Simulation summary

CHfK4S6 (Imm2), (010) slab, 17.0 Å film / LDA / conduction band minimum below the vacuum level: 2.90 eV
AlN (F-43m), (110) surface, 6.2 Å film / PBE+D3 / conduction band minimum below the vacuum level: 3.15 eV [measured: AlN (phase not stated): electron affinity 1.9 eV (clean surface, approximate)]
c-BN, (110) slab, 5.1 Å film / vdW-DF-cx / conduction band minimum below the vacuum level: 4.04 eV [measured: BN (cubic, F-43m): electron affinity -0.3 eV]
GeBiSbTe4 (R3m), sheet, 2 layers / HSEsol (remark: doubtful) / conduction band minimum below the vacuum level: 4.36 eV
rock-salt AgCl, (110) slab, 11.9 Å film / HSE06 / conduction band minimum below the vacuum level: 4.18 eV [measured: AgCl (Fm-3m): electron affinity 3 eV]
O4SSn, two-dimensional structure / optB88-vdW / conduction band minimum below the vacuum level: 3.87 eV
GeSiO4 (P21212), (010) surface, 7.0 Å film / PBE / conduction band minimum below the vacuum level: 4.57 eV
Sn3Ge3SeS2Te3 (Cm), (010) surface, 18.6 Å film / r2SCAN / conduction band minimum below the vacuum level: 4.03 eV
ordered Mg0.25Cd0.5Hg0.25Se (Cm), (010) slab, 4.3 Å film / AM05 / conduction band minimum below the vacuum level: 3.70 eV
Nb2O5 (Pmmn), (010) slab, 12.9 Å film / HSE06@PBE / conduction band minimum below the vacuum level: 3.70 eV [measured: Nb2O5 (phase not stated): electron affinity 4.25 eV]
N4Si3, (0001)-oriented slab, about 7 Å thick, with Sb for the outermost N / LDA / conduction band minimum below the vacuum level: 3.95 eV
3C-SiC (F-43m), (110) surface, 12.3 Å film, hydrogen-capped / HSE06@PBE / conduction band minimum below the vacuum level: 2.91 eV
ordered Zr0.5Ti0.5O2 (P21/m), (010) slab, 7.2 Å film / LDA / conduction band minimum below the vacuum level: 4.18 eV
SnSiO4 (Cmmm), (010) surface, 6.4 Å film / PBE+D3(BJ) / conduction band minimum below the vacuum level: 5.77 eV
chalcopyrite AgAlS2, (110) slab, 4.0 Å film / PBEsol / conduction band minimum below the vacuum level: 3.64 eV
cubic InP (F-43m), (110) slab, 16.6 Å film / PBE / conduction band minimum below the vacuum level: 3.84 eV [measured: electron affinity 4.38 eV (single crystal, (110) face, photoelectric threshold minus gap)]
ordered Ge0.8Si0.2 (C2/m), (001) slab, 8.5 Å film, hydrogen-capped / rev-vdW-DF2 / conduction band minimum below the vacuum level: 3.23 eV
SSeZr (P3m1), two-dimensional structure, 2 layers / optB88-vdW (remark: doubtful) / conduction band minimum below the vacuum level: 5.31 eV
BGaSb2 (R3m), (11-20) slab, 8.0 Å film / LDA / conduction band minimum below the vacuum level: 4.39 eV
ordered GaP0.5Sb0.5 (P3m1), (11-20) slab, 8.1 Å film / PBE / conduction band minimum below the vacuum level: 3.71 eV
GaAl2As3 (I-4m2), (100) surface, 6.1 Å film / PBE / conduction band minimum below the vacuum level: 4.90 eV
ordered Mg0.5Zn0.5Br0.5Cl1.5, two-dimensional structure / HSE03 / conduction band minimum below the vacuum level: 2.81 eV
Br2Cl3Cs3IRb3 (Cmm2), (100) slab, 8.7 Å film / HSE06 / conduction band minimum below the vacuum level: 1.05 eV
zinc-blende AlP (F-43m), (110) surface, 7.8 Å film / PBEsol / conduction band minimum below the vacuum level: 4.42 eV
Cs4CdAsP (R3m), (11-20) surface, 9.3 Å film / PBEsol / conduction band minimum below the vacuum level: 2.13 eV
antifluorite Li2S (Fm-3m), (110) surface, 6.0 Å film / BLYP / conduction band minimum below the vacuum level: 1.90 eV
α-PbO2-type SnO2 (Pbcn), (100) surface, 9.5 Å film / PBE / conduction band minimum below the vacuum level: 6.60 eV [measured: SnO2 (P42/mnm): electron affinity 4.8 eV]
MgZnO2 (Cm), (010) surface, 6.5 Å film / PBE / conduction band minimum below the vacuum level: 3.50 eV
ordered Hf0.5Ti0.5Se2 (Pc), (010) slab, 6.5 Å film / WC / conduction band minimum below the vacuum level: 4.97 eV
marcasite-type FeSe2 (Pnnm), (010) surface, 14.5 Å film / PBE (remark: doubtful) / conduction band minimum below the vacuum level: 4.89 eV
Cl4Cr3InO4, two-dimensional structure / r2SCAN (remark: doubtful) / conduction band minimum below the vacuum level: 4.62 eV
Al6As2PSb3 (Cm), (010) slab, 18.7 Å film / PBE / conduction band minimum below the vacuum level: 4.37 eV